Computed values

HfF4(100) with a single extra HfF4 formula unit, reaction Hf(acac)3* + F* + Hacac(g) → Hf(acac)4* + HF(g) at the added Hf atom (originally bonded to 6 F), periodic surface cell, 1.52 nm² in area by RPBE//r2SCAN+rVV10 (remark: not checked against measurements; a state may be metastable; crowded by its periodic images) => reaction energy of the ligand uptake step 1.30 eV
a-InGaZnO (In:Ga:Zn = 10:1:1), O atom (of those within 4 Å) whose 1s level changes most at an O vacancy (charge +2) by r2SCAN with half a core hole (remark: such values missed their lab check; a learned potential made the glass; some sites aren't minima in HSE06; some sites include a lasting rearrangement of the glass) => E_onset(defect) − E_onset(defect-free) for the O K edge of the same atom, averaged over 16 sites -0.20 eV, O K-edge absorption onset shift relative to the same atom without the defect, minimum over 16 sites -1.08 eV, edge-onset shift ΔE in the O K-edge absorption spectrum versus the same atom in the defect-free host, highest of 16 sites 0.28 eV, standard deviation (1σ) of the O K-edge absorption onset shift over 16 sites 0.40 eV, avg. O K-edge XAS ΔE_onset (3 sites bonded to 3 In + 1 Zn, ref. same atom without defect) -0.04 eV, shift of the onset of the O K-edge absorption (relative to the same atom without the defect, mean over the 6 sites where it's bonded to 4 In) -0.16 eV
H_i in a-In-Zn-O (In:Zn = 1:5), 24 electron-trapping sites sampled, Fermi level at the CBM by DD-PBE0 (remark: a learned potential made the glass) => proportion of sites with a stable charge of +1 100 %
a-InGaZnO4 (cooling rate 270 K/ps), Ga atom (bonded to 4 O at 1.83 to 1.88 Å), pristine structure from quench run 3 by HSE06 on r2SCAN geometries (remark: such values missed their lab check; a learned potential made the glass) => NQCC C_Q for Ga-71 14.6 MHz
clean Co(0001), surface Co atom (bonded to 9 Co, and to N of the adsorbate; 0.2 Å above the adsorbate-free surface's top heavy atom) beside reacted N2O (split into N2 (on Co) and O (on Co)), coverage 1.19 × 10¹⁴ cm⁻² by r2SCAN ΔSCF on r2SCAN+rVV10 geometries (remark: its calibration, in a metal, may not carry over; other products may be lower; about the mean of a spin-split line) => Co 2p3/2 core-level binding energy relative to E_F (calibrated against one experimental peak) 778.36 eV
Mo(OH)Cl4* + H* → MoCl4* + H2O* step on the (321) surface of Mo by harmonic transition-state theory on r2SCAN+rVV10//rev-vdW-DF2 (remark: the same calculation in rev-vdW-DF2 missed its lab check on barriers; only an estimate, as no saddle converged) => log10 of the forward rate constant in site⁻¹ s⁻¹ at 200 °C and unit coverages 3.6, log10 of the forward rate constant in site⁻¹ s⁻¹ at 300 °C and unit coverages 5.7, log10 of the forward rate constant in site⁻¹ s⁻¹ at 400 °C and unit coverages 7.2
the gas-phase ligand exchange NbF5 + Al(C2H5)3 → Nb(C2H5)F4 + Al(C2H5)2F by collision theory for hard spheres 5 Å across (remark: not checked against measurements; no saddle was found, and the real rate may be far lower; one step's saddle wasn't found in DFT) => upper bound on log10 k_HPL at 100 °C (k in cm³/molecule/s) -9.6, upper bound on log10 k_HPL at 200 °C (k in cm³/molecule/s) -9.5, upper bound on log10 k_HPL at 300 °C (k in cm³/molecule/s) -9.5, upper bound on log10 k_HPL at 400 °C (k in cm³/molecule/s) -9.5
amorphous SiO2 with 4.1 OH per nm², reaction [C2H3O2]* + WCl5 → Cl* + [C2H3O2]WCl4 at a full inhibitor layer of acetic acid (bound by AcOH + OH* → C2H3O2* + H2O; 3.4 per nm²), 1.45 nm² cell, gas at 10 Pa by transition-state theory on HSE06-D3(BJ)//r2SCAN+rVV10 (remark: not checked against measurements; an unconfirmed saddle; one patch of a glass that a learned potential made; the slab has a lower form; with estimated vibrations) => Arrhenius activation energy E_a with the adsorbed state as initial state, T = 400 °C 1.89 eV, log10[k(400 °C)/s⁻¹] for the adsorbed precursor state reacting -0.9, log10 k_r (reverse reaction, k_r in s⁻¹) at 400 °C 0.9, log10 of the reaction probability at 400 °C -9.2
O_i in a-In-Ga-O (In:Ga = 2:1), where, in charge state 0, a peroxide bond joins an O lying 1.96 and 2.23 Å from two Ga atoms to an O lying 1.96 Å from Ga and 2.28 Å from In by HSE06 (remark: a learned potential made the glass; not checked against measurements, and a related check on crystals missed; one site in one model) => E(0/−2) - E_VBM 1.70 eV
otherwise hydrogen-covered (000-1) face of 4H-SiC with bilayer steps, reaction SiH2Cl2(g) → SiH2Cl* + Cl* (dissociative adsorption) at two neighbouring atoms of a step's edge (bare Si and bare Si), slab model with a 2.62 nm² lateral cell by r2SCAN+rVV10 => length of the newly formed Si-Si bond in the product 2.40 Å, d_Cl-Si (new bond, final state) 2.11 Å
Ta_Ga at the 180° (10-10) domain wall in wurtzite GaN, zigzag-type IDB*, defect charge state +2, defect coverage of one per 99 Å² of wall, planar wall displacement by HSE06 on r2SCAN+rVV10 geometries (remark: not checked against measurements) => ΔE‡ for motion of the undefected domain wall, same area of wall 3.425 eV
Ti-substituted Pca2₁ HfO2, 6.25% of cation sites, ε_biax = +1%, (111) film, one Hf30Ti2O64 SQS, monodomain, axes: 1 long, 3 along P (P = 0 in fluorite) by r2SCAN+rVV10 (remark: not checked against measurements) => piezoelectric tensor component e33 -1.83 C/m², piezoelectric tensor component e31 -3.03 C/m², piezoelectric tensor component e32 -2.09 C/m², piezoelectric tensor component e15 -0.54 C/m², piezoelectric tensor component e24 0.54 C/m²
gaseous SnH2, name: tin dihydride by ωB97M-V without VV10//ωB97X-D3(BJ) => permanent dipole moment (PDM) 0.69 D
Ti [P63/mmc], interstitial F, under 1 bar each of HF and H2, if no compound forms by r²SCAN (remark: not checked against measurements; beyond the dilute limit, so only a formal value) => base-10 logarithm of the solid solubility of fluorine at 100 °C in atoms per matrix atom 11.6, base-10 logarithm of the solid solubility of fluorine at 400 °C in atoms per matrix atom 4.4, base-10 logarithm of the solid solubility of fluorine at 800 °C in atoms per matrix atom 1.1
reaction 3 Ni(iPr-dad)2(g) + 1/2 [AlCl3]2(g) → Ni3Al(s) + 6 CH3CCH(g) + 9 C2H2(g) + 12 HCN(g) + 39/2 H2(g) + 3 HCl(g), iPr-dad: 1,4-diisopropyl-1,4-diazabutadiene by r2SCAN+rVV10//rev-vdW-DF2 (remark: this method missed its lab check, putting depositions too far uphill) => reaction energy from total electronic energies 67.59 eV, thermodynamic driving force as ΔG of reaction at 200 °C, each gas at 1 bar 27.17 eV, thermodynamic driving force as ΔG of reaction at 300 °C, each gas at 1 bar 20.18 eV, thermodynamic driving force as ΔG of reaction at 400 °C, each gas at 1 bar 13.16 eV
breaking of the Ga–N bond in the GaN model compound Ga(OH)2(H2O)-NHGa(OH)2(H2O) by the HO2⁻ ion (its O–O bond remaining unbroken) under aqueous conditions, 3 additional explicit water molecules, 1 M etchant, pathway in which the metal first binds the incoming group by LC-ωPBE-D3(BJ)/SMD//B3LYP-D4 (remark: this method missed its lab check; the metal has fewer neighbors than in many solids, so may react far more easily than its film; the metal may hold too few waters; ωB97M-V's barriers on metals are below measured ones; forms with a further bridge, which can be much lower, were left out) => overall free-energy barrier ΔG‡ (25 °C, largest climb from the reactants or any earlier minimum) 80.4 kJ mol⁻¹, log10 of the Eyring rate constant per bond (s⁻¹) at 25 °C and 1 M etchant -1.3
AlN, C-for-Al substitution (CAl), charge +2, spin 1/2, about Cs symmetry, nucleus: C with 3 N at 1.41 Å, part of the defect, 2.76 Å from the atom with the most spin by HSE06 => ¹³C hyperfine A-tensor eigenvalue closest to zero 1.76 MHz, ¹³C hyperfine tensor eigenvalue with the second-largest absolute value 1.78 MHz, A(¹³C) principal value (largest in magnitude) 3.29 MHz, core-polarization contribution to the ¹³C isotropic hyperfine coupling constant 0.67 MHz
surface reaction CH3C_ads → CH2C_ads + H_ads on tetragonal MoSi2(110) terminated by both Mo and Si atoms by rev-vdW-DF2 (remark: not checked against measurements) => ΔE_rxn (species adsorbed separately) 0.33 eV
a-TiO2 with an OH site density of 4.1 sites/nm², bis(ethylcyclopentadienyl)ruthenium adsorbed on a full inhibitor layer of trimethoxy(propyl)silane (bound by Si(nPr)(OMe)3 + H* → SiC5H13O2* + CH4O; 2.0 per nm²), less one molecule per cell,, 1.46 nm² of surface per supercell by transition-state theory on optB88-vdW//r2SCAN+rVV10 (remark: not checked against measurements; one patch of a glass that a learned potential made; with estimated vibrations) => Arrhenius activation energy E_a,des for desorption of the intact molecule, T = 250 °C 1.09 eV, log10 of the rate constant for non-dissociative desorption in s⁻¹ at 150 °C 5.3, log10 of the rate constant for non-dissociative desorption in s⁻¹ at 250 °C 7.8, log10 of the rate constant for non-dissociative desorption in s⁻¹ at 350 °C 9.4
NH2/NH-terminated amorphous Si3N4 (4.3 NH2/nm², 4.3 NH/nm²), HfI4 adsorbed on a full inhibitor layer of acetylacetone (enol) (bound by Hacac + NH2* → C5H7O2* + NH3; 3.4 per nm²), less one molecule per cell,, 10 Pa gas pressure, 1.16 nm² cell by transition-state theory on ωB97M-V//r2SCAN+rVV10 (remark: not checked against measurements; one patch of a glass that a learned potential made; the slab has a lower form; with estimated vibrations) => log10 of the fractional coverage of physisorbed or chemisorbed intact molecules in equilibrium with the gas at 250 °C, not counting reactions 0.0
Si dangling bond (backed by three N) with added Cl near the interface of SiO2 on Si3N4, z = 2.0 Å into amorphous Si3N4, with z = 0 at interface 1 by HSE06 (remark: one site in one model; the site was built around H, so may be tight; a lower structure may be missing; not checked against measurements) => binding energy of Cl relative to a free Cl atom (positive if bound), charge state 0 before and after binding 4.48 eV, Cl binding energy with E_F at the valence band edge of a-Si3N4 (free-atom reference, positive = bound) 3.37 eV, chlorine binding energy (positive when bound, relative to the free atom) for a midgap Fermi level in amorphous Si3N4 4.48 eV, E_bind of Cl (isolated-atom reference, positive = stable against loss of the atom), E_F at the amorphous Si3N4 CBM 2.81 eV
a C dangling bond (backed by three Si) near the interface of SiO2 on the polar faces of 4H-SiC, 0.8 Å into the 4H-SiC from interface 2, the C face, (000-1), of 4H-SiC against SiO2, total charge 0, reaction: C-H → bare C + H in a nearby bond by RPBE + transition-state theory with a kT/h prefactor (remark: one path at one site in one model; the same calculation in HSE06 missed its lab check) => log10 k_f (k_f in s⁻¹, ZPE-corrected) at 125 °C -28.6, log10 k_f (k_f in s⁻¹, ZPE-corrected) at 400 °C -11.4
one Cu atom adsorbed on bare NiSi(010) (Pnma, b < a and b < c) by rev-vdW-DF2 (remark: the same calculation in r2SCAN+rVV10 missed its lab check on barriers; the adatom is metastable, as it's lower once it enters or rearranges the surface; the thin slab distorts; the surface is metastable, as it has a lower form) => hopping diffusion barrier E_hop along the lowest-barrier direction 0.481 eV, adatom migration barrier for hopping in the second most favourable direction 1.130 eV
layered hexagonal (held flat) AlN with Mg on 12.5% of the cation sites and Hf on 12.5% of the cation sites, stress-free, one quasi-random Al36Mg6Hf6N48 cell by HSE06 on r2SCAN+rVV10 geometries (remark: not checked against measurements) => valence band top measured from that of the wurtzite phase, using anion alignment 0.45 eV, E_CBM − E_CBM(wurtzite), aligned at the anions 0.15 eV